Simulation summary

Crystal & Method & Stable charge state at midgap Fermi level [e] \\
\hline
Cr_Mo+V_S defect complex in free-standing 2H-MoS2 single layer & r²SCAN+rVV10 & 0.00 \\